Computed values

compound; space group; case; theory; remark; result
Al4MgN10Ti5; P3m1, #156; -; r²SCAN; -; incompressibility 236 GPa
Sn11As4; F-43m; temperature: 300; Boltzmann equation in r2SCAN+rVV10; without scattering by electrons; "average lattice thermal conductivity at 300 K (r2SCAN+rVV10) 7.9 W m-1 K-1; worst-direction phonon thermal conductivity kph at 300 K (Boltzmann transport, r2SCAN) 7.93 W m-1 K-1; r2SCAN Boltzmann-transport lattice thermal conductivity anisotropy (highest/lowest direction) at 300 K 1.00"